When the gas-phase dissociation TaCl4(NMe2)⁺ → TaCl3(NMe2)⁺ + Cl is calculated with ωB97M-V//ωB97X-D3(BJ) (remark: not checked against measurements), the dissociation energy at 0 K is 1.66 eV.
When the gas-phase dissociation ZrCl3(dmp)⁻ → ZrCl3⁻ + dmp (dmp: 3-dimethylaminopropyl) is calculated with ωB97M-V//ωB97X-D3(BJ) (remark: not checked against measurements; a ground state's spin is unsure), the dissociation energy at 0 K is 3.27 eV.
We ran ωB97M-V//ωB97X-D3(BJ) on the gas-phase dissociation SiCl2(py)⁻ → SiCl(py)⁻ + Cl (py: pyridine) (remark: not checked against measurements; spin-contaminated) and found that its dissociation energy at 0 K is 4.57 eV.
We ran ωB97M-V//ωB97X-D3(BJ) on the gas-phase dissociation GaH2(SiMe3)⁺ → GaH2 + SiMe3⁺ (remark: not checked against measurements) and found that its dissociation energy at 0 K is 1.07 eV.
When the gas-phase dissociation SiMe(SiH3)⁺ → SiMe⁺ + SiH3 is calculated with ωB97M-V//ωB97X-D3(BJ) (remark: not checked against measurements), the dissociation energy at 0 K is 1.75 eV.
We ran ωB97M-V//ωB97X-D3(BJ) on the gas-phase dissociation SeI4⁻ (rearranged) → SeI3⁻ + I (remark: not checked against measurements) and found that its dissociation energy at 0 K is 0.62 eV.
We ran ωB97M-V//ωB97X-D3(BJ) on the gas-phase dissociation Zr(OtBu)4⁻ → Zr(OtBu)3⁻ + OtBu (remark: not checked against measurements; the ion is at best metastable) and found that its dissociation energy at 0 K is 4.31 eV.
We ran ωB97M-V//ωB97X-D3(BJ) on the gas-phase dissociation styrene⁺ → C8H7 (SMILES [CH]=Cc1ccccc1) + H⁺ (remark: not checked against measurements) and found that its dissociation energy at 0 K is 9.93 eV.
We ran ωB97M-V//ωB97X-D3(BJ) on the gas-phase dissociation GeH2Cl⁺ → GeHCl⁺ + H (remark: not checked against measurements) and found that its dissociation energy at 0 K is 3.26 eV.
We ran ωB97M-V//ωB97X-D3(BJ) on the gas-phase dissociation ZrH3(SH)⁻ → ZrH2(SH)⁻ (rearranged) + H (remark: not checked against measurements) and found that its dissociation energy at 0 K is 1.14 eV.
We ran ωB97M-V//ωB97X-D3(BJ) on the gas-phase dissociation Ni(MeCp)F⁻ → NiF⁻ + MeCp (remark: not checked against measurements; the double hybrid and the other functionals disagree; a ground state's spin is unsure; an electronic state is unsure) and found that its dissociation energy at 0 K is 3.22 eV.
When the gas-phase dissociation SnF4(C2H4)⁺ (in loosely held pieces) → SnF3(C2H4)⁺ + F is calculated with ωB97M-V//ωB97X-D3(BJ) (remark: not checked against measurements), the dissociation energy at 0 K is 2.45 eV.